Calculated properties

According to RPBE, diffusion of the Si self-interstitial along the Σ11 (113)[1-10] symmetric tilt grain boundary in fluorite NiSi2 (remark: not checked against measurements; the defect's lowest form includes an antisite, and might come apart) has a segregation energy from the same defect in bulk NiSi2 (negative if bound) of -2.83 eV.
According to DFT-PBEsol, diffusion of the Si self-interstitial along the coincidence interface of Si-terminated NiSi2(111) with Si-terminated 3C-SiC(111) (9:13 supercell match, relative rotation 13.9°, with the strain (2.9% and 2.9%) applied to SiC) (remark: the same calculation in r2SCAN missed its lab check; an idealized interface; the defect's lowest form includes an antisite, and might come apart) has a segregation energy from the same defect in bulk NiSi2 (negative if bound) of -2.37 eV.